Compound	Space group	Theory	Formation energy from the elements [eV per atom]
YMg<sub>2</sub>Si<sub>2</sub>	I4/mmm	DFT-r2SCAN	-0.40
Pd<sub>8</sub>Bi<sub>4</sub>Se	Pmm2	DFT-r2SCAN	-0.20
Zn<sub>5</sub>Ga<sub>2</sub>Al	Pbam	DFT-r2SCAN	0.06
Sc<sub>2</sub>Co<sub>5</sub>GaB<sub>2</sub>	P4/mbm	DFT-r2SCAN	-0.47
C<sub>8</sub>H<sub>10</sub>K<sub>4</sub>O<sub>13</sub>	C2	r2SCAN+rVV10	-1.15
CaYAgSe<sub>3</sub>	P2<sub>1</sub>/m	DFT-r2SCAN	-1.69
Rh<sub>2</sub>NbIn	Fm-3m	DFT-r2SCAN	-0.44
KV<sub>4</sub>(P<sub>4</sub>O<sub>13</sub>)(PO<sub>4</sub>)(P<sub>2</sub>O<sub>7</sub>)	P-1	r2SCAN+U	-2.55
ordered RbTe<sub>0.5</sub>S<sub>1.5</sub>	P2<sub>1</sub>/c	r2SCAN+rVV10	-0.87
La5Au2Sb	I4/mcm	DFT-r2SCAN	-0.83
MgPd<sub>2</sub>Cu	Fm-3m	DFT-r2SCAN	-0.48
AgGe<sub>2</sub>O<sub>2</sub>(AsO<sub>4</sub>)	C2/c	DFT-r2SCAN	-1.34
C<sub>22</sub>H<sub>17</sub>P	P2<sub>1</sub>	r2SCAN+rVV10	0.04
Mg12Au2Ga5	C2/m	DFT-r2SCAN	-0.20
ZnAl<sub>2</sub>Se<sub>2</sub>S<sub>2</sub>	Pm	DFT-r2SCAN	-1.04
NiAuO<sub>2</sub>	R-3m	r2SCAN+U	-0.76
GeNTe	Cm	r2SCAN+rVV10	0.03
La<sub>4</sub>PdIn	F-43m	DFT-r2SCAN	-0.53
LiGaUBr<sub>6</sub>	P-31c	r2SCAN+U	-1.40
Ba2HfTaS6	R-3m, #166	DFT-r2SCAN	-1.91
CaMo<sub>3</sub>O(PO<sub>4</sub>)<sub>3</sub>	P2<sub>1</sub>/m	r2SCAN+U	-2.46
Tl<sub>4</sub>MnPu<sub>3</sub>O<sub>12</sub>	Im-3m	DFT-r2SCAN	-2.04
W5Mo	Cmmm	DFT-r2SCAN	0.00
CsAgCu<sub>2</sub>Cl<sub>4</sub>	I222	r2SCAN+rVV10	-1.04
Zr<sub>6</sub>MnRu<sub>5</sub>	Immm	DFT-r2SCAN	-0.59
NaPaNpSe4	Imma	r2SCAN+rVV10	-1.64
YNiGe<sub>2</sub>	Immm	DFT-r2SCAN	-0.73
Nb<sub>2</sub>IrSi<sub>2</sub>	C2/m	DFT-r2SCAN	-0.73
Ca<sub>2</sub>YWO<sub>6</sub>	P2<sub>1</sub>/c	r2SCAN+U	-3.15
YRhIrIn	F-43m	DFT-r2SCAN	-0.69
CaNi<sub>4</sub>In	F-43m	DFT-r2SCAN	-0.17
Rb<sub>2</sub>PtI<sub>4</sub>	I4/mmm	r2SCAN+rVV10	-1.03